Calculated properties

Compound  Space group  System  Functional  Shortest interatomic distance to Pd at the core in charge state 0 [Å]  Loewdin partial charge of the palladium atom at the dislocation core, for overall defect charge 0 [e]  Distance from the dislocation core center to the most stable site, q = 0 [Å]  Excess Voronoi volume of its most stable site in the clean dislocation core, for charge state 0 [%]
Si  Fd-3m  interstitial Pd at the 90° Shockley partial, Burgers vector 1/6⟨112⟩, line along ⟨110⟩, glide plane (111), core structure: glide set, with the double-period reconstruction, one defect per 15.4 Å of line  r2SCAN  2.40  0.35  1.5  1.7